DFT results

| Compound | Functional | Remark | Result |
|---|---|---|---|
| InAs/Al0.625Ga0.375As0.3125Sb0.6875 heterojunction grown on InP(001) | HSE06 + SOC | - | electron barrier from the first layer into the second 1.16 eV; hole barrier from the first layer into the second -0.197 eV; theoretical first layer's gap 0.319 eV; theoretical second layer's gap 1.28 eV |
| PbTiO3/NaSb0.75Ta0.25O3 heterojunction grown on CaTiO3(001) | a dielectric-dependent hybrid + SOC | this method failed a lab check: barrier for electrons | electron barrier from the first layer into the second 0.387 eV |
| In0.8125Ga0.1875As/In0.875Al0.125As on In0.875Al0.125As(001) | HSE06 + SOC | - | electron barrier from the first layer into the second 0.136 eV; hole barrier from the first layer into the second 0.0798 eV; theoretical first layer's gap 0.351 eV; theoretical second layer's gap 0.567 eV |
| In0.5Ga0.5As0.9375Sb0.0625/In0.25Al0.75As0.625Sb0.375 heterojunction grown on InP(001) | HSE06 + SOC | - | electron barrier from the first layer into the second 0.956 eV; hole barrier from the first layer into the second -0.0226 eV; theoretical first layer's gap 0.562 eV; theoretical second layer's gap 1.50 eV |
| AlN/Al0.875In0.125N heterojunction grown on In0.03Ga0.97N(0001) | HSE06 + SOC | - | electron barrier from the first layer into the second -0.759 eV; theoretical first layer's gap 5.01 eV; theoretical second layer's gap 4.30 eV |
| BiGa0.75Al0.25O3/NaSbO3 heterojunction grown on SrTiO3(001) | a dielectric-dependent hybrid + SOC | this method failed a lab check: barrier for electrons | electron barrier from the first layer into the second -1.36 eV |
| Cd0.375Zn0.625Se/MgSe0.625S0.375 heterojunction grown on Cd0.375Zn0.625Se(001) | HSE06 + SOC | - | electron barrier from the first layer into the second 0.853 eV; hole barrier from the first layer into the second 1.04 eV; theoretical first layer's gap 1.85 eV; theoretical second layer's gap 3.74 eV |
| AlSb0.1875P0.8125/AlP heterojunction grown on AlSb0.1875P0.8125(110) | HSE06 + SOC | - | electron barrier from the first layer into the second -0.0147 eV; hole barrier from the first layer into the second 0.522 eV; theoretical first layer's gap 1.60 eV; theoretical second layer's gap 2.11 eV |